Simulation summary

With BEEF-vdW, we obtain for TiO₂(B) (C2/m) a ΔE vs. anatase of -9.88 meV per atom.